Simulation summary

## CoLa₂Ru₂ (Immm)
r²SCAN results
elastic constant (C11): 141 GPa
elastic constant (C12): 97.9 GPa
elastic constant (C13): 65.1 GPa
elastic constant (C22): 136 GPa
elastic constant (C23): 68.3 GPa
elastic constant (C33): 128 GPa

## GaO₃Rh (Cmc2₁)
r2SCAN+rVV10 results
elastic constant (C11): 353 GPa
elastic constant (C12): 93.4 GPa
elastic constant (C13): 125 GPa
elastic constant (C22): 101 GPa
elastic constant (C23): 49.6 GPa
elastic constant (C33): 267 GPa

## Zn7Mo6O24 (P-1)
r2SCAN+U results
elastic constant (C11): 119 GPa
elastic constant (C12): 53.2 GPa
elastic constant (C13): 52.7 GPa
elastic constant (C22): 92.2 GPa
elastic constant (C23): 20.5 GPa
elastic constant (C33): 62.3 GPa

## FeGe₄Ir₂ (C2/m)
r²SCAN results
elastic constant (C46): -0.9 GPa

## C₁₆H₆AuCuF₁₀N₂ (P1)
r2SCAN+rVV10 results
elastic constant (C24): 10.3 GPa
elastic constant (C25): -4.2 GPa
elastic constant (C26): -0.9 GPa
elastic constant (C34): 3.3 GPa
elastic constant (C35): -3.7 GPa
elastic constant (C36): 0.6 GPa

## AuMg₅Pt₄ (P4/mmm)
r²SCAN results
elastic constant (C11): 208 GPa
elastic constant (C12): 73.9 GPa
elastic constant (C13): 106 GPa
elastic constant (C33): 150 GPa
elastic constant (C44): 78.5 GPa
elastic constant (C66): 60.9 GPa

## CRu₂Sn₂Y₂ (C2/m)
r²SCAN results
elastic constant (C11): 181 GPa
elastic constant (C12): 68.3 GPa
elastic constant (C13): 57.2 GPa
elastic constant (C22): 167 GPa
elastic constant (C23): 99.1 GPa
elastic constant (C33): 146 GPa

## Ca2ZrTaN4 (P2/m)
r²SCAN results
elastic constant (C46): 10.9 GPa

## TiAlGe (Cmcm)
r²SCAN results
elastic constant (C11): 212 GPa
elastic constant (C12): 60.9 GPa
elastic constant (C13): 117 GPa
elastic constant (C22): 202 GPa
elastic constant (C23): 34.7 GPa
elastic constant (C33): 242 GPa

## FeGa₂Ta₆ (P6̄2m)
r²SCAN results
elastic constant (C11): 338 GPa
elastic constant (C12): 123 GPa
elastic constant (C13): 155 GPa
elastic constant (C33): 291 GPa
elastic constant (C44): 118 GPa

## Ge₂S₄Si (P2₁/c)
r2SCAN+rVV10 results
elastic constant (C46): 1.9 GPa

## NbNi₉Si₂ (P4/mmm)
r²SCAN results
elastic constant (C11): 349 GPa
elastic constant (C12): 169 GPa
elastic constant (C13): 188 GPa
elastic constant (C33): 325 GPa
elastic constant (C44): 139 GPa
elastic constant (C66): 122 GPa

## Ca₂Mg₃Pt₂Sn (Cm)
r²SCAN results
elastic constant (C46): 4.8 GPa

## AgAuCa₆ (I4/mmm)
r²SCAN results
elastic constant (C11): 37.8 GPa
elastic constant (C12): 24.3 GPa
elastic constant (C13): 17.1 GPa
elastic constant (C33): 40.7 GPa
elastic constant (C44): 13.3 GPa
elastic constant (C66): 19.9 GPa

## Hf₂LaSn (Cmcm)
r²SCAN results
elastic constant (C44): 40.3 GPa
elastic constant (C55): 81.1 GPa
elastic constant (C66): 41.3 GPa

## Sr3PtCu (P21/m)
r²SCAN results
elastic constant (C46): -3.0 GPa